When an In substitutional on Sn (In_Sn) in CaMn2SnO6 (space group R3, no. 146) (1 in 4) is calculated with MS-PBEl (remark: doubtful: it includes the strain energy of another functional's geometry), the substitution energy is 0.46 eV.
When Ga2In2B2AsSb5 (space group Pmm2, no. 25) is calculated with PET-OMAD-S (machine-learned potential), the bulk modulus is 60 GPa.
We ran DFT (LDA) on a P substitutional on Se (P_Se) in Sb2Se2Te (space group R-3m, no. 166) (1 in 14) (remark: doubtful: it includes the strain energy of another functional's geometry) and found that its substitution energy is 1.07 eV.
We ran DFT-r2SCAN on the (100) surface plane of BaRuRhP2 (space group I-4m2, no. 119) (7.9 Å film) and found that its mean distance to the nearest neighbour is 2.486 Å, its distance between the film's outermost nuclei is 6.779 Å and its shortest distance between two atoms is 2.251 Å.
We ran DFT-r2SCAN on the (010) surface plane of Co2PtNi3 (space group Amm2, no. 38) (6.4 Å film) and found that its surface energy is 2.27 J/m².
We ran DFT-PBEsol on rubidium aluminate (RbAlO2) (space group I-42d, no. 122) and found that its elastic constant C13 is 56.38 GPa, its elastic constant C33 is 86.52 GPa, its elastic constant C44 is 25.75 GPa, its Poisson's ratio (Hill average) is 0.317, its longitudinal speed of sound in a polycrystal is 5.382 km/s and its transverse speed of sound in a polycrystal is 2.784 km/s.
We ran optB86b-vdW on the (100) surface plane of La2Ni2Sn (space group P4/mbm, no. 127) (11.2 Å film) and found that its density of states within about 0.2 eV of the Fermi level is 0.667 states/eV per atom.
We ran DFT-r2SCAN on Mg3Sc3CuGe2 (space group P-62m, no. 189) and found that its density of states within about 0.2 eV of the Fermi level is 0.344 states/eV per atom.
We ran r²SCAN+SOC on a Hf substitutional on Nb (Hf_Nb) (site 2 of 2) in Ta2Nb2TiC5 (space group R3m, no. 160) (1 in 8) and found that its density of states within about 0.4 eV of the Fermi level is 0.309 states/eV per atom.
We ran GW (G0W0@r²SCAN) on neutral K on the Tl site (K_Tl) in K2TlCl3 (space group Immm, no. 71) (30-atom cell) and found that its calculated widest gap near the Fermi level is 6.544 eV and its calculated gap between filled and empty levels is 6.544 eV.
When the (010) surface plane of CuZn3Ga (space group Cmcm, no. 63) (17.2 Å film) is calculated with HISS (remark: doubtful: it includes the strain energy of another functional's geometry), the surface energy is 1.02 J/m².
We ran r²SCAN+D3(BJ) on neutral Se on the Te site (Se_Te) (site 1 of 2) in Nb2SSeTe2 (space group P3m1, no. 156) (24-atom cell) (remark: doubtful: the cells may differ in a second way, such as a distortion that only some of them made, so their differences needn't come from the stated change) and found that its density of states within about 0.4 eV of the Fermi level is 0.596 states/eV per atom.